DFT results

MgSc2CAs (No. 123); HSE06 (remark: without LO-TO splitting); highest zone-center phonon: 689 cm⁻¹
CuCd2InSe4 (No. 8), +2% biaxial strain in (010), no Poisson relaxation; PBEsol (remark: without LO-TO splitting); highest zone-center phonon: 191 cm⁻¹
TaMo2N (No. 12); r²SCAN (remark: without LO-TO splitting); highest zone-center phonon: 655 cm⁻¹
Ba3GeSn2O9 (No. 164); SevenNet-0 (machine-learned potential) (remark: without LO-TO splitting); highest zone-center phonon: 705 cm⁻¹